{"compound": "reaction AlH2(hfac)* → AlH(hfac)* + H* on Ru(0001)", "system": "hfac: hexafluoroacetylacetonate", "method": "rev-vdW-DF2", "remark": "this method puts whole depositions too far uphill", "reaction energy relative to isolated adsorbed species, without coadsorbate interactions [eV]": -0.24}
{"compound": "cyclo[CCH(O)CHCH2CHCH]_ads → cyclo[CCH(O)CHCHCHCH]_ads + H_ads at the iridium (211) surface", "method": "optB88-vdW//rev-vdW-DF2", "remark": "not checked against measurements", "reaction energy relative to isolated adsorbed species, without coadsorbate interactions [eV]": -0.30}
{"compound": "CH3CH* → CH3C* + H* on the Si-terminated tetragonal MoSi2(112) surface", "method": "r²SCAN+rVV10//rev-vdW-DF2", "remark": "not checked against measurements", "reaction energy relative to isolated adsorbed species, without coadsorbate interactions [eV]": -0.33}
{"compound": "bare Mo(110)", "system": "reaction [C4H9S]* + Ru(tmm)(CO)3 → [C4H9S]Ru(tmm)(CO)2* + CO (Ru(tmm)(CO)3 = tricarbonyl(trimethylenemethane)ruthenium) at a full inhibitor layer of butanethiol (bound by BuSH → C4H9S* + ½ H2; 5.9 per nm²), less one molecule per cell,, 1.54 nm² cell", "method": "rev-vdW-DF2//r²SCAN+rVV10", "remark": "not checked against measurements; the separated products may be too high", "net reaction energy with reactants and products at infinite separation [eV]": 1.12}
{"compound": "H/Si(001)-(2×1), H-covered everywhere but the reaction site", "system": "reaction GeH3* + H* → GeH2* + H2(g) (elimination from an adsorbed fragment; the group's H leaves with the other site's H) at neighbouring atoms of two dimers in one row (Si-GeH3 and Si-H), periodic surface cell, 2.36 nm²", "method": "r²SCAN+rVV10", "remark": "not checked against measurements", "overall reaction energy, products separated [eV]": 1.12, "reaction energy, final state = products on the surface before desorption [eV]": 1.07, "product desorption energy [eV]": 0.05}
{"compound": "NH2/NH-terminated amorphous Si3N4 (4.3 NH2/nm², 4.3 NH/nm²)", "system": "reaction ZrCp(NMe2)3 → ZrC11H23N3* (in which the surface's N-Si bond parts; ZrCp(NMe2)3 = (cyclopentadienyl)tris(dimethylamido)zirconium), simulation cell cross-section 1.16 nm²", "method": "optB88-vdW//r²SCAN+rVV10", "remark": "not checked against measurements; its edge-sharing tetrahedra may be unusually reactive; one patch of a glass that a learned potential made; other bonds change too; the slab has a lower form", "E(adsorbed products) − E(separated reactants), with the surface annealed [eV]": -1.70}
{"compound": "Rh(111): RhO(acac)* -> RhO* + acac*", "system": "acac: acetylacetonate", "method": "optB88-vdW//rev-vdW-DF2", "remark": "this method puts whole depositions too far uphill", "reaction energy relative to isolated adsorbed species, without coadsorbate interactions [eV]": 0.81}
{"compound": "bare W(110)", "system": "reaction C4H10O3P* + H2O → BuPO3H2 + OH* at a full inhibitor layer of butylphosphonic acid (bound by BuPO3H2 → PC4H10O3* + ½ H2; 5.4 per nm²), 1.48 nm² cell", "method": "optB88-vdW//r²SCAN+rVV10", "remark": "r2SCAN+rVV10 missed its lab check on layers' densities and losses; other bonds change too", "final-state energy with products adsorbed, relative to reactants at infinite separation [eV]": 0.58, "net reaction energy with reactants and products at infinite separation [eV]": 1.73, "by-product desorption energy [eV]": 1.14}